Simulation summary

Within DD-r2SCAN, V_{C}-B_{C} in cubic diamond (carbon) (global-minimum configuration found for each charge state) is found to have a V_rel (q = -1, EF = VBM) of 1.2 Å³, a ΔV_rel (q = -1, EF = EC) of 0.4 Å³, a strain derivative of the defect formation energy, dE_f/dε, for biaxial tension in the (001) plane, q = -1, EF at the VBM of -65 meV/%, a strain sensitivity of the defect formation energy under [110] uniaxial tensile stress, signed minimum over orientations (q = -1, Fermi level at VBM) of -92 meV/% and a strain coefficient of the formation energy (tension positive) for uniaxial loading along [110] with free lateral relaxation, most positive over orientations, charge -1, Fermi level at EV of 28 meV/%.
vacancy-compensated Ga-doped Hf0.5Zr0.5O2 (monoclinic, P21/c) with 12.5% Ga on cation sites and 3.12% vacancies on O sites (epitaxially strained to the (001) plane of the polar phase at -2% biaxial strain, in its own lowest-energy orientation, single Hf14Zr14Ga4O62 SQS) was studied in r2SCAN meta-GGA (remark: not checked against measurements), where its shortest pseudocubic lattice parameter equals 4.926 Å, its intermediate pseudocubic lattice parameter equals 5.166 Å and its longest pseudocubic lattice parameter equals 5.361 Å.
Interstitial Re in diamond cubic Si (Fd-3m) (in its lowest form at each charge) was studied in DD-r2SCAN, where its acceptor ionization energy (0/-) equals 0.99 eV, its pressure derivative of the (0/-1) level position above the valence-band maximum equals -11 meV/GPa and its pressure coefficient of the energy separation from the (0/-1) level up to the CBM equals -6 meV/GPa. As measured, Si (Fd-3m) has a defect level below the conduction band of 0.07 eV (for Re, acceptor, interstitial, DLTS).
CaAuBi (P6_3mc, No. 186) (DFT-r2SCAN optimised crystal structure) was studied in HSE06 + Boltzmann transport with a constant relaxation time (remark: the same calculation in r2SCAN missed its lab check on Hall coefficients for a constant mean free path; without dispersion, so weakly bound layers or chains may lie too far apart; its Fermi surface is small, so slight doping could change this greatly; the mean Hall coefficient's sign depends on the scattering that is assumed; so anisotropic that a polycrystal's value can lie far from the mean), where its ordinary Hall coefficient R0 at 295 K in a weak field parallel to a (negative for electron-like carriers) equals 45.2 ×10⁻¹⁰ m³/C, its normal Hall coefficient at 295 K in a weak magnetic field parallel to c (negative for n-type conduction) equals -215 ×10⁻¹⁰ m³/C and its direction-averaged ordinary low-field Hall coefficient RH at 295 K (negative for electrons) equals -41.4 ×10⁻¹⁰ m³/C.